Simulation summary

formula	space group	case	theory	remark	surface energy σ [J/m²]
ScCoNiGe2 (100) surface	#119	3.8 Å film	HSEsol	doubtful: it includes the strain energy of another functional's geometry	1.70
TiRu4Ge3	I4/mmm	(100) surface, 4.2 Å film	r2SCAN	-	1.75
Ca5Zn4Ga (110) surface	#123	10.2 Å film	r2SCAN	-	0.73
IrRhZnAl (110) surface	#216	4.2 Å film	optB88-vdW	-	2.11
ZrNi3Zn2 (10-10) surface	#164	10.8 Å film	r2SCAN	-	1.89
SrAs2O6 (10-11) surface	#193	7.9 Å film	r2SCAN+D3(BJ)	-	0.96
RhCo (001) surface	#12	17.3 Å film	PBEsol	-	2.74
BaPtZn3	Cmc21	(010) surface, 18.0 Å film	HISS	doubtful: it includes the strain energy of another functional's geometry	0.47